Formula, Method, Remark, Result
Si0.71Mg0.29O0.437N0.849 glass, r²SCAN+rVV10, a learned potential made the glass, harmonic heat capacity at 100 K 0.211 kJ/(kg K); harmonic heat capacity at 150 K 0.376 kJ/(kg K); harmonic heat capacity at 200 K 0.521 kJ/(kg K); harmonic heat capacity at 250 K 0.644 kJ/(kg K); harmonic heat capacity at room temperature 0.746 kJ/(kg K); harmonic heat capacity at 400 K 0.894 kJ/(kg K)
(SiO2)0.5(TeO2)0.5 glass, r²SCAN+rVV10, a learned potential made the glass, harmonic heat capacity at 500 K 0.574 kJ/(kg K); harmonic heat capacity at 600 K 0.601 kJ/(kg K)
glassy Cu56Ca32B12 (at.%), r2SCAN, a learned potential made the glass, harmonic heat capacity at 100 K 0.318 kJ/(kg K); harmonic heat capacity at 150 K 0.390 kJ/(kg K); harmonic heat capacity at 200 K 0.427 kJ/(kg K); harmonic heat capacity at 250 K 0.448 kJ/(kg K); harmonic heat capacity at room temperature 0.461 kJ/(kg K); harmonic heat capacity at 400 K 0.476 kJ/(kg K)
"Si76N24 glass (at.%, mass density 2.615 g cm⁻³)", r²SCAN+rVV10, a learned potential made the glass, harmonic heat capacity at 100 K 0.248 kJ/(kg K); harmonic heat capacity at 150 K 0.410 kJ/(kg K); harmonic heat capacity at 200 K 0.540 kJ/(kg K); harmonic heat capacity at 250 K 0.639 kJ/(kg K); harmonic heat capacity at room temperature 0.713 kJ/(kg K); harmonic heat capacity at 400 K 0.812 kJ/(kg K)
"Si67N33 glass (at.%, mass density 2.327 g cm⁻³)", r²SCAN+rVV10, a learned potential made the glass, harmonic heat capacity at 100 K 0.238 kJ/(kg K); harmonic heat capacity at 150 K 0.407 kJ/(kg K); harmonic heat capacity at 200 K 0.544 kJ/(kg K); harmonic heat capacity at 250 K 0.650 kJ/(kg K); harmonic heat capacity at room temperature 0.731 kJ/(kg K); harmonic heat capacity at 400 K 0.841 kJ/(kg K)
(HfO2)0.742(La2O3)0.258 glass, r²SCAN+rVV10, a learned potential made the glass, harmonic heat capacity at 500 K 0.333 kJ/(kg K); harmonic heat capacity at 600 K 0.342 kJ/(kg K)
Ge6Si10Te49Se35 glass (at.%), r²SCAN+rVV10, a learned potential made the glass; the alloy has partly unmixed, harmonic heat capacity at 500 K 0.251 kJ/(kg K); harmonic heat capacity at 600 K 0.252 kJ/(kg K)
(In2O3)0.852(MgO)0.148 glass, r²SCAN+rVV10, a learned potential made the glass, harmonic heat capacity at 500 K 0.428 kJ/(kg K); harmonic heat capacity at 600 K 0.440 kJ/(kg K)